Relaxed structures from a DFT study of Ni on Ga's site at the As core of the Frank partial of vacancy type in GaAs (F-43m)

They can include metastable forms and reference structures, such as a clean host or a free molecule. Learned potentials proposed many of the starting structures, and made any amorphous part.

The defect in the dipole's cell (As308Ga307Ni, charge -1), relaxed in r2SCAN:
616
Lattice="21.3215 -21.2769 -1.8854 20.0624 21.2769 1.9412 0 0 16.0337" pbc="T T T"
Ga 26.301 -11.051 0.027
As 26.296 -8.59 0.033
Ga 28.544 -7.622 0.007
As 33.073 -7.458 0.031
Ga 7.864 -6.634 0.043
As 28.514 -5.212 0.022
Ga 24.01 -4.547 0.041
As 7.911 -4.169 0.033
Ga 30.556 -3.884 0.035
Ga 10.274 -3.603 -0.036
Ga 3.351 -2.958 0.031
As 24.1 -2.112 0.038
Ga 29.541 -1.701 0.033
Ga 26.362 -1.228 0.021
As 3.494 -0.477 0.043
As 37.708 -0.354 0.049
As 19.106 -18.342 0.091
Ga 21.497 -17.583 0.093
As 21.59 -15.119 0.072
Ga 23.954 -14.346 0.058
Ga 16.948 -14.099 0.077
As 23.977 -11.881 0.05
As 17.002 -11.633 0.07
Ga 19.35 -10.948 0.065
Ga 12.429 -10.399 0.078
As 19.38 -8.497 0.062
As 12.444 -7.945 0.089
Ga 21.704 -7.755 0.053
Ga 14.812 -7.381 0.059
Ga 35.274 -6.263 0.052
As 21.708 -5.309 0.052
As 14.842 -4.949 0.059
Ga 17.187 -4.32 0.064
As 35.279 -3.735 0.05
Ga 37.637 -2.851 0.056
As 17.236 -1.901 0.084
Ga 19.551 -1.169 0.065
Ga 12.654 -0.539 0.076
As 12.534 1.82 0.847
Ga 9.526 7.507 1.769
As 7.392 6.151 1.937
As 14.096 7.646 1.94
As 9.56 9.994 1.861
Ga 11.688 11.326 1.908
Ga 27.483 -14.309 2.021
As 27.487 -11.802 2.037
Ga 29.705 -10.646 1.999
As 29.769 -8.176 2.026
Ga 25.157 -7.774 2.04
Ga 31.895 -6.792 2.038
As 25.153 -5.321 2.042
Ga 27.412 -4.392 2.027
As 31.889 -4.277 2.04
As 4.502 -3.839 2.033
Ga 6.889 -3.161 2.036
Ga 34.053 -2.937 2.047
As 27.726 -1.96 2.03
Ga 22.991 -1.25 2.046
As 7.168 -0.661 2.018
As 34.064 -0.305 2.041
Ga 4.816 0.314 2.021
Ga 31.872 0.993 2.029
As 22.984 1.177 2.042
Ga 25.292 1.95 2.031
As 4.993 2.81 2.003
As 32.154 3.476 2.021
Ga 7.438 3.566 1.955
Ga 34.539 4.033 2.024
As 25.297 4.358 2.021
As 18.513 4.53 2.029
Ga 27.642 4.927 2.019
Ga 20.805 5.303 2.019
As 34.652 6.52 2.013
As 27.724 7.36 2.005
As 20.843 7.742 1.992
Ga 30.102 7.866 2.008
Ga 23.156 8.479 1.996
Ga 16.333 8.578 1.969
As 30.124 10.323 1.999
As 23.186 10.922 1.982
As 16.306 11.023 1.953
Ga 25.525 11.605 1.989
Ga 18.609 11.864 1.965
As 25.562 14.051 1.978
As 18.635 14.321 1.956
Ga 20.974 15.103 1.967
As 21.042 17.562 1.959
As 22.685 -18.408 2.101
Ga 17.937 -17.49 2.094
As 25.132 -15.155 2.065
As 18.066 -15.01 2.081
Ga 20.43 -14.279 2.077
As 20.484 -11.814 2.068
As 13.548 -11.333 2.071
Ga 22.823 -11.05 2.056
Ga 15.9 -10.712 2.074
As 22.845 -8.59 2.054
As 15.922 -8.26 2.073
As 8.958 -7.564 2.054
Ga 18.27 -7.618 2.067
Ga 11.307 -6.954 2.062
As 18.292 -5.181 2.068
As 11.32 -4.472 2.066
Ga 20.607 -4.453 2.058
Ga 13.725 -4.084 2.057
As 20.684 -2.016 2.058
As 13.683 -1.685 2.051
Ga 16.064 -1.056 2.067
Ga 38.95 0.455 2.052
As 16.223 1.337 2.065
Ga 18.496 2.101 2.05
Ga 13.894 5.248 2.123
As 11.447 4.8 2.495
As 12.719 1.535 3.363
As 10.852 6.911 3.709
Ga 12.899 8.291 3.914
As 12.893 10.722 3.927
As 15.148 14.252 3.945
As 17.501 17.599 3.949
As 19.967 20.876 3.949
Ga 26.29 -11.051 4.043
As 26.29 -8.589 4.047
As 12.447 -7.932 4.043
Ga 28.524 -7.596 4.026
As 33.073 -7.465 4.046
As 28.504 -5.195 4.037
Ga 24.015 -4.55 4.05
Ga 30.555 -3.883 4.042
Ga 3.352 -2.959 4.028
Ga 29.54 -1.702 4.014
Ga 19.548 -1.162 4.049
Ga 26.367 -1.236 4.046
As 3.498 -0.478 3.999
Ga 1.162 0.396 3.996
As 30.531 0.497 4.038
Ga 35.357 0.517 4.037
As 26.395 1.146 4.045
Ga 21.847 2.018 4.043
Ga 15.02 2.121 4.015
As 8.55 2.608 4.042
As 35.616 3.049 4.032
Ga 3.764 3.642 3.983
As 28.733 4.116 4.043
As 21.903 4.453 4.029
Ga 31.121 4.48 4.038
Ga 24.212 5.191 4.039
Ga 17.405 5.346 4.035
As 31.211 6.938 4.017
Ga 33.575 7.483 4.02
As 24.271 7.621 4
As 17.44 7.779 3.99
Ga 26.61 8.276 3.987
Ga 19.733 8.584 3.999
As 26.642 10.71 3.987
As 19.747 11.033 3.976
Ga 29.015 11.254 4
Ga 15.13 11.774 3.954
Ga 22.072 11.795 3.984
As 22.118 14.251 3.973
Ga 24.471 14.968 3.983
Ga 17.465 15.13 3.957
Ga 19.87 18.4 3.958
As 19.107 -18.342 4.102
Ga 21.498 -17.585 4.104
As 21.588 -15.121 4.085
Ga 23.95 -14.349 4.073
Ga 16.947 -14.105 4.083
As 23.971 -11.882 4.063
As 17.004 -11.638 4.075
Ga 19.352 -10.95 4.073
Ga 12.437 -10.386 4.059
As 19.382 -8.498 4.069
Ga 21.708 -7.758 4.06
Ga 14.81 -7.357 4.08
Ga 7.858 -6.633 4.06
Ga 35.273 -6.263 4.059
As 21.712 -5.312 4.06
As 14.831 -4.918 4.084
Ga 17.182 -4.313 4.07
As 7.898 -4.163 4.063
As 35.278 -3.735 4.051
Ga 37.636 -2.85 4.063
As 24.102 -2.115 4.052
As 17.233 -1.893 4.053
Ga 12.693 -0.753 4.119
As 37.706 -0.352 4.054
Ga 8.232 0.115 4.143
As 19.545 1.269 4.079
As 15.139 4.512 4.063
Ga 10.266 -3.634 4.174
Ga 11.014 3.145 4.236
As 10.344 -1.216 4.811
Ga 28.61 1.825 4.799
Ga 9.554 7.344 5.797
As 9.595 9.888 5.844
As 7.352 6.142 5.906
As 13.995 7.525 5.943
Ga 11.684 11.313 5.928
As 27.494 -11.812 6.042
Ga 29.719 -10.667 5.97
As 29.777 -8.19 6.013
Ga 31.891 -6.781 6.042
As 31.888 -4.266 6.049
As 4.467 -3.851 6.041
As 27.746 -1.961 6.047
As 34.124 -0.334 6.049
Ga 4.663 0.336 6.03
Ga 31.931 0.872 6.04
As 22.935 1.167 6.045
Ga 25.215 1.911 6.036
As 4.95 2.818 6
As 32.151 3.413 6.03
Ga 7.378 3.59 6.011
Ga 34.525 4.023 6.035
As 25.335 4.34 6.025
Ga 27.666 5.06 6.024
Ga 20.797 5.291 6.036
As 34.651 6.512 6.026
As 27.71 7.458 6.011
As 20.858 7.733 5.998
Ga 30.106 7.885 6.015
Ga 16.248 8.514 5.983
Ga 23.168 8.48 6.003
As 30.132 10.338 6.007
As 23.188 10.921 5.99
As 16.282 10.979 5.963
Ga 25.532 11.586 5.997
Ga 18.589 11.842 5.976
As 25.561 14.038 5.99
As 18.625 14.306 5.965
Ga 20.967 15.095 5.973
As 21.04 17.558 5.963
As 22.689 -18.407 6.115
Ga 17.937 -17.488 6.103
As 25.142 -15.153 6.08
As 18.064 -15.008 6.091
Ga 20.428 -14.278 6.088
Ga 27.503 -14.321 6.054
As 20.484 -11.813 6.079
As 13.537 -11.312 6.077
Ga 22.823 -11.049 6.07
Ga 15.898 -10.723 6.078
As 22.846 -8.589 6.066
As 15.922 -8.277 6.073
Ga 25.158 -7.772 6.055
As 8.973 -7.573 6.061
Ga 18.267 -7.622 6.072
Ga 11.357 -7.086 6.076
As 25.155 -5.319 6.055
As 18.286 -5.186 6.071
As 11.408 -4.659 6.081
Ga 20.601 -4.458 6.063
Ga 27.416 -4.394 6.05
Ga 13.74 -3.996 6.094
Ga 6.834 -3.165 6.064
Ga 34.068 -2.95 6.056
As 20.653 -2.023 6.062
As 13.844 -1.551 6.127
Ga 22.966 -1.26 6.052
Ga 16.195 -1.025 6.08
As 6.92 -0.639 6.086
Ga 38.958 0.453 6.06
As 16.044 1.376 6.122
Ga 18.376 2.112 6.072
As 18.496 4.537 6.058
Ga 13.891 5.071 6.066
As 12.097 3.431 6.383
As 10.378 -1.182 7.339
Ga 28.609 1.827 7.272
As 10.701 6.874 7.848
Ga 12.831 8.202 7.937
As 12.875 10.665 7.937
Ga 28.551 -7.632 8.041
As 28.518 -5.219 8.049
As 7.914 -4.17 8.048
Ga 10.277 -3.611 7.982
Ga 3.352 -2.956 8.047
Ga 26.362 -1.229 8.037
Ga 8.328 0.214 7.963
Ga 1.158 0.397 8.036
As 30.529 0.498 8.038
As 26.393 1.152 8.031
As 19.559 1.261 8.047
As 8.582 2.822 8.045
As 35.617 3.047 8.039
Ga 3.77 3.647 8.006
As 28.731 4.123 8.012
As 21.914 4.45 8.036
Ga 31.121 4.481 8.018
Ga 24.219 5.189 8.013
As 31.21 6.94 8.018
Ga 33.571 7.498 8.024
As 24.271 7.62 8.012
As 17.45 7.781 7.982
Ga 26.61 8.273 8.032
Ga 19.742 8.583 7.992
As 26.639 10.706 8.012
As 19.749 11.031 7.981
Ga 29.011 11.25 8.01
Ga 15.109 11.757 7.958
Ga 22.073 11.792 7.99
As 15.14 14.244 7.953
As 22.11 14.247 7.981
Ga 24.459 14.959 7.987
Ga 17.46 15.127 7.964
As 17.502 17.6 7.956
Ga 19.876 18.402 7.965
As 19.99 20.88 7.956
As 19.107 -18.341 8.11
Ga 21.499 -17.581 8.116
As 21.591 -15.118 8.094
Ga 23.955 -14.346 8.087
Ga 16.948 -14.099 8.094
As 23.979 -11.88 8.073
As 17.003 -11.632 8.086
Ga 26.304 -11.053 8.058
Ga 19.351 -10.947 8.082
Ga 12.43 -10.399 8.094
As 26.299 -8.593 8.056
As 19.38 -8.496 8.077
As 12.445 -7.945 8.105
Ga 21.704 -7.755 8.069
As 33.069 -7.455 8.051
Ga 14.813 -7.381 8.073
Ga 7.866 -6.638 8.06
Ga 35.272 -6.262 8.07
As 21.707 -5.309 8.067
As 14.842 -4.949 8.072
Ga 24.01 -4.547 8.057
Ga 17.188 -4.321 8.08
Ga 30.557 -3.886 8.058
As 35.278 -3.734 8.067
Ga 37.637 -2.85 8.073
As 24.098 -2.112 8.053
As 17.238 -1.903 8.1
Ga 29.541 -1.704 8.056
Ga 19.552 -1.169 8.08
Ga 12.698 -0.581 8.105
As 3.492 -0.472 8.059
As 37.707 -0.353 8.066
Ga 35.358 0.515 8.062
Ga 21.857 2.016 8.052
Ga 10.73 4.37 8.149
As 15.114 4.524 8.105
Ga 17.386 5.35 8.074
Ga 14.948 2.122 8.227
As 12.594 1.75 8.888
Ga 9.482 7.559 9.819
As 14.095 7.657 9.94
As 9.537 10.02 9.905
Ga 11.685 11.332 9.93
Ga 27.411 -4.391 10.045
As 4.503 -3.836 10.049
As 27.724 -1.958 10.047
As 7.168 -0.655 10.039
Ga 4.81 0.315 10.039
Ga 31.872 0.992 10.046
Ga 25.291 1.951 10.047
As 4.966 2.815 10.028
As 32.154 3.476 10.037
Ga 7.376 3.594 10.042
Ga 34.539 4.033 10.04
As 25.295 4.359 10.038
Ga 27.641 4.926 10.036
Ga 20.818 5.303 10.041
As 7.368 6.173 9.962
As 34.652 6.52 10.03
As 27.724 7.36 10.022
As 20.849 7.742 10.007
Ga 30.102 7.865 10.024
Ga 23.161 8.48 10.012
Ga 16.338 8.585 9.979
As 30.124 10.322 10.016
As 23.189 10.923 9.999
As 16.307 11.027 9.967
Ga 25.527 11.606 10.005
Ga 18.612 11.866 9.981
As 25.563 14.053 9.994
As 18.636 14.323 9.972
Ga 20.976 15.105 9.983
As 21.042 17.564 9.976
As 22.688 -18.408 10.124
Ga 17.937 -17.489 10.112
As 25.137 -15.157 10.095
As 18.065 -15.01 10.098
Ga 20.43 -14.278 10.098
Ga 27.492 -14.314 10.079
As 20.483 -11.814 10.086
As 27.491 -11.807 10.071
As 13.547 -11.333 10.087
Ga 22.822 -11.049 10.077
Ga 15.9 -10.711 10.09
Ga 29.718 -10.669 10.072
As 22.844 -8.589 10.071
As 15.921 -8.26 10.089
As 29.775 -8.193 10.064
Ga 25.156 -7.773 10.06
As 8.958 -7.566 10.072
Ga 18.269 -7.618 10.083
Ga 11.307 -6.958 10.079
Ga 31.896 -6.798 10.066
As 25.152 -5.32 10.059
As 18.291 -5.181 10.085
As 11.322 -4.476 10.085
Ga 20.606 -4.452 10.075
As 31.891 -4.282 10.061
Ga 13.73 -4.103 10.081
Ga 6.893 -3.165 10.051
Ga 34.054 -2.938 10.066
As 20.682 -2.015 10.075
As 13.698 -1.708 10.089
Ga 22.99 -1.249 10.063
Ga 16.076 -1.068 10.095
As 34.063 -0.306 10.058
Ga 38.949 0.455 10.069
As 22.983 1.178 10.058
As 16.248 1.323 10.106
Ga 18.515 2.096 10.074
As 18.531 4.526 10.06
Ga 13.996 5.261 10.129
As 11.577 4.739 10.525
As 12.738 1.511 11.428
As 10.87 6.861 11.684
Ga 12.905 8.283 11.925
As 12.889 10.717 11.94
Ga 28.521 -7.592 12.049
Ga 3.354 -2.958 12.047
Ga 29.539 -1.7 12.037
As 3.498 -0.477 12.018
Ga 1.163 0.396 12.014
Ga 15.036 2.122 12.044
As 35.616 3.049 12.049
Ga 3.769 3.641 12.031
As 31.211 6.938 12.034
Ga 33.575 7.483 12.036
As 24.271 7.621 12.018
As 17.445 7.783 12
Ga 26.61 8.276 12.005
Ga 19.738 8.586 12.011
As 26.642 10.71 12.003
As 19.75 11.036 11.992
Ga 29.016 11.252 12.017
Ga 15.128 11.773 11.969
Ga 22.075 11.797 12
As 15.148 14.252 11.961
As 22.12 14.254 11.99
Ga 24.473 14.97 12
Ga 17.465 15.13 11.974
As 17.501 17.6 11.966
Ga 19.87 18.4 11.975
As 19.966 20.877 11.967
As 19.107 -18.343 12.119
Ga 21.498 -17.586 12.126
As 21.589 -15.121 12.104
Ga 23.952 -14.351 12.099
Ga 16.946 -14.104 12.1
As 23.969 -11.883 12.083
As 17.002 -11.638 12.092
Ga 26.288 -11.052 12.07
Ga 19.35 -10.949 12.09
Ga 12.436 -10.388 12.076
As 26.288 -8.589 12.066
As 19.38 -8.498 12.086
As 12.447 -7.934 12.061
Ga 21.705 -7.757 12.077
As 33.08 -7.479 12.066
Ga 14.811 -7.362 12.1
Ga 7.857 -6.634 12.076
Ga 35.274 -6.268 12.078
As 21.71 -5.311 12.076
As 28.501 -5.191 12.055
As 14.833 -4.925 12.11
Ga 24.012 -4.548 12.066
Ga 17.184 -4.318 12.091
As 7.897 -4.164 12.08
Ga 30.554 -3.881 12.059
As 35.279 -3.738 12.068
Ga 37.636 -2.85 12.081
As 24.1 -2.113 12.069
As 17.238 -1.899 12.082
Ga 19.552 -1.163 12.071
Ga 26.364 -1.232 12.062
As 37.706 -0.353 12.071
As 30.531 0.498 12.056
Ga 35.357 0.516 12.054
As 26.395 1.149 12.061
As 19.554 1.267 12.106
Ga 21.853 2.019 12.064
As 8.548 2.605 12.063
As 28.732 4.117 12.059
As 15.152 4.514 12.103
As 21.907 4.453 12.054
Ga 31.121 4.48 12.054
Ga 24.214 5.191 12.059
Ga 17.415 5.348 12.061
Ga 10.264 -3.638 12.192
Ga 12.697 -0.78 12.153
Ga 8.235 0.111 12.167
Ga 11.015 3.113 12.263
As 10.342 -1.223 12.831
Ga 28.609 1.826 12.816
As 7.386 6.103 13.939
Ga 9.642 7.196 13.863
As 9.64 9.805 13.889
Ga 29.734 -10.682 13.976
As 29.779 -8.199 14.023
Ga 4.668 0.333 14.048
As 4.981 2.808 14.028
As 32.151 3.413 14.047
As 25.337 4.341 14.045
Ga 27.667 5.061 14.042
As 34.649 6.512 14.043
As 27.71 7.458 14.029
As 14.026 7.564 13.951
As 20.855 7.735 14.016
Ga 30.106 7.885 14.032
Ga 16.268 8.538 13.992
Ga 23.166 8.48 14.02
As 30.132 10.338 14.024
As 23.187 10.922 14.007
As 16.291 10.996 13.978
Ga 11.686 11.292 13.954
Ga 25.531 11.585 14.014
Ga 18.596 11.852 13.992
As 25.561 14.037 14.007
As 18.63 14.312 13.981
Ga 20.97 15.099 13.99
As 21.042 17.56 13.98
As 22.696 -18.409 14.132
Ga 17.935 -17.489 14.119
As 25.156 -15.16 14.095
As 18.062 -15.008 14.107
Ga 20.425 -14.278 14.104
Ga 27.527 -14.332 14.073
As 20.48 -11.813 14.095
As 27.503 -11.818 14.056
As 13.537 -11.313 14.094
Ga 22.818 -11.047 14.086
Ga 15.898 -10.725 14.096
As 22.842 -8.587 14.082
As 15.922 -8.279 14.093
Ga 25.153 -7.768 14.07
As 8.971 -7.572 14.078
Ga 18.267 -7.624 14.091
Ga 11.356 -7.086 14.093
Ga 31.892 -6.788 14.056
As 25.152 -5.316 14.071
As 18.288 -5.189 14.092
As 11.406 -4.661 14.1
Ga 20.602 -4.458 14.081
Ga 27.411 -4.384 14.063
As 31.889 -4.271 14.064
Ga 13.738 -3.997 14.117
As 4.467 -3.853 14.059
Ga 6.833 -3.161 14.082
Ga 34.069 -2.952 14.072
As 20.655 -2.024 14.082
As 27.744 -1.954 14.062
Ga 22.967 -1.26 14.071
Ga 16.189 -1.022 14.101
As 6.921 -0.643 14.108
As 34.124 -0.336 14.066
Ga 38.959 0.453 14.077
Ga 31.932 0.872 14.056
As 22.939 1.167 14.066
Ga 25.218 1.912 14.055
Ga 18.377 2.115 14.094
Ga 7.445 3.553 14.106
Ga 34.525 4.023 14.052
As 18.49 4.541 14.089
Ga 13.839 5.126 14.057
Ga 20.793 5.293 14.059
As 13.84 -1.554 14.165
As 16.046 1.381 14.151
As 11.871 3.741 14.414
Ga 28.61 1.828 15.289
As 10.35 -1.179 15.357
As 10.833 6.667 15.905
Ga 8.312 0.282 15.983
As 26.396 1.153 16.05
Ga 3.784 3.636 16.024
As 28.732 4.123 16.029
Ga 31.121 4.481 16.035
Ga 24.218 5.19 16.032
As 31.21 6.94 16.035
Ga 33.571 7.498 16.041
As 24.268 7.62 16.03
As 17.443 7.784 16
Ga 12.846 8.177 15.962
Ga 26.608 8.273 16.05
Ga 19.735 8.582 16.01
As 12.884 10.648 15.957
As 26.638 10.706 16.029
As 19.747 11.031 15.998
Ga 29.009 11.25 16.027
Ga 15.11 11.751 15.977
Ga 22.07 11.791 16.008
As 15.143 14.241 15.971
As 22.109 14.245 15.998
Ga 24.458 14.958 16.005
Ga 17.462 15.127 15.982
As 17.502 17.6 15.973
Ga 19.876 18.402 15.983
As 19.992 20.88 15.974
Ga 1.163 0.396 16.053
As 30.53 0.499 16.055
Ga 35.358 0.514 16.078
As 19.559 1.262 16.067
Ga 21.856 2.016 16.071
As 8.777 2.818 16.072
As 35.615 3.046 16.056
As 21.914 4.45 16.055
As 15.047 4.554 16.115
Ga 17.337 5.352 16.088
Ga 14.905 2.154 16.228
Ni 10.793 4.403 16.31
